DFT results

conversion of one Mo(CH2CHCHCH2)3(g) with 12 NH3(g) to Mo(s), releasing 12 HCN(g) and 21 H2(g) by RPBE//rev-vdW-DF2 (remark: this method missed its lab check, putting depositions too far uphill) => ΔE_elec of reaction 22.52 eV, ΔG_rxn (200 °C, each gas at 1 bar) 4.90 eV, ΔG_rxn (300 °C, each gas at 1 bar) 2.21 eV, ΔG_rxn (400 °C, each gas at 1 bar) -0.53 eV